Computed values

the (01-13) Be₂C₅Ti₄ surface (space group #164) was studied in DFT-r2SCAN, where its E_surf equals 1.78 J m⁻².

Within DFT-r2SCAN, the (0 0 1) Ac₄CIIrSe surface (space group #6) is found to have an E_surf of 0.26 J m⁻².

The (100) surface of Co3PtAl4 (space group P4/mmm) was studied in DFT-r2SCAN, where its E_surf equals 2.44 J m⁻².

Within DFT-r2SCAN, the (1 0 3) CdCe₂N₂Se₂ surface (space group #137) is found to have an E_surf of 0.77 J m⁻².

The (120) surface of orthorhombic CoTe2 (space group Pnnm) was studied in DFT-r2SCAN, where its E_surf equals 0.44 J m⁻².

Within r2SCAN+U, the (0 1 1) AsLiNiO₄ surface (space group #62) is found to have an E_surf of 0.97 J m⁻².

Within r2SCAN+rVV10, the (201) surface of CTe2 (space group Cmce) is found to have an E_surf of 0.15 J m⁻².

Within DFT-r2SCAN, the (2 1 0) HfO₆Ta₂ surface (space group #136) (remark: may be polar) is found to have an E_surf of 1.27 J m⁻².

the (0 1 0) Hg₉Rh₄Sm₁₁ surface (space group #65) was studied in DFT-r2SCAN, where its E_surf equals 1.00 J m⁻².

the (2 1 1) Bi₂La₄Sb surface (space group #122) was studied in DFT-PBEsol, where its E_surf equals 0.90 J m⁻².

the (10-12) AlHfMo₃O₈ surface (space group #186) was studied in r2SCAN+U (remark: may be polar), where its E_surf equals 1.63 J m⁻².

The (311) surface of TlLaTeSe (space group F-43m) was studied in DFT-r2SCAN, where its E_surf equals 0.39 J m⁻².

Within r2SCAN+D4, the (1 0 1) surface plane of HfCl (hafnium monochloride) (space group #129) (remark: perhaps lowered by a distortion) is found to have an E_surf of 0.29 J m⁻².

Within DFT-r2SCAN, the (3 3 1) double perovskite AgCs₂F₆In surface is found to have an E_surf of 0.43 J m⁻².

the (0 0 1) Cr₆F₁₇H₂Li₂₁Mn₂Si₁₆ surface (space group #139) was studied in DFT-r2SCAN (remark: perhaps lowered by a distortion), where its E_surf equals 1.63 J m⁻².

the (0001) BiMgO₃ surface (space group #146) was studied in DFT-r2SCAN, where its E_surf equals 0.58 J m⁻².